DFT results

Crystal	Symmetry	Functional	Result
LaCu2GaSe4	I-42m, no. 121	r2SCAN+rVV10	ρ 6.16 g cm⁻³; energy relative to the most stable decomposition products 91 meV/atom; cohesive energy 4.25 eV per atom
Cu2Zn2S3	P-6m2, no. 187	r2SCAN meta-GGA	ρ 4.33 g cm⁻³; cohesive energy 3.35 eV per atom